With HSE06 ΔSCF on r2SCAN geometries, we obtain for an O atom (neighbours Ga at 1.83 Å (which has 4 O), Ga at 1.92 Å (5 O), Zn at 1.93 Å (5 O)) in non-crystalline Ga-Zn oxide of metal composition Ga:Zn = 1:1 (pristine, quenched model 1) (remark: not checked against measurements; a learned potential made the glass) an O 1s core-level shift (CLS) from the mean O binding energy in the pristine film of -0.27 eV. With PBE0-D3(BJ), we obtain for the gas-phase reaction Zr(NMe2)3(NEtMe) → Zr(NHMe)(NMe2)3 + C2H4 (remark: not checked against measurements) a one-step enthalpy of the transition state relative to the reactants at 298 K of 266.7 kJ mol⁻¹ and an entropy change from reactants to transition state at 298 K and 1 bar, one step of -1 J/(mol K).